At the r2SCAN molecular dynamics level, one impact of a neutral 15 eV He atom on W(100) without adsorbates (normal impact, in-plane distance from the aim point 0.81 Å for outermost-layer W and 1.67 Å for W at depth 1.5 Å, sample at 0 K, depths referenced to the topmost host atom, negative outward) (remark: one trajectory, not a mean) shows a slab KE at t = 0.5 fs of 0.00 eV, a slab KE at t = 2.9 fs of 0.00 eV, a slab KE at t = 5.3 fs of 0.00 eV, a slab KE at t = 7.8 fs of 0.00 eV, a slab KE at t = 10.6 fs of 0.07 eV and a slab KE at t = 11.1 fs of 0.13 eV.